DFT results

## bilayer of GaSe-type Ga2SeTe (Te-Ga-Ga-Se from the bottom) on ZrSe2 midway between AbC AccA and AbC BaaB stacking, sites lettered from the bottom, anions in capitals, strained to a common lattice
DFT (LDA) results
remark: not checked against measurements; rough, as the gap is nearly or fully closed
energy relative to AbC AccA stacking: 33.02 meV per unit cell
interlayer spacing between the facing atomic planes: 3.204 Å
electrostatic potential step (vacuum above minus below): 145.0 mV

## hydroxyl-terminated α-Al2O3(0001) (bridging OH, 15.3 nm⁻²), ordered monolayer of the aminosilane C10H16F9NSi (O-H* + R-SiMe2(NMe2) → O-SiMe2R* + HNMe2, R = 1H,1H,2H,2H-perfluorohexyl), 3.41 molecules per nm², 2 per cell
r²SCAN+rVV10 on rev-vdW-DF2 geometries results
remark: not checked against measurements
reaction energy per molecule (from the uncoated surface and the gas, negative if favourable): 0.35 eV